When AuSb2As (space group Pmm2, no. 25) is calculated with DFT-r2SCAN, the CIELAB lightness L* is 91, the color coordinate a* is -2, the b* is 0.00 and the C* value in CIELAB color space is 2.

When BaAuSe3 (space group P21/m) is calculated with r2SCAN+rVV10, the CIELAB lightness L* is 59, the color coordinate a* is 10, the b* is 5 and the C* value in CIELAB color space is 11.

We ran DFT-r2SCAN on In4Mg4La3 (space group Immm, no. 71) and found that its CIELAB lightness L* is 83, its color coordinate a* is -3, its b* is 2 and its C* value in CIELAB color space is 4.

When Ga4Sr (space group I4/mmm, no. 139) is calculated with DFT-r2SCAN, the CIELAB lightness L* is 81, the color coordinate a* is 1, the b* is -2 and the C* value in CIELAB color space is 2.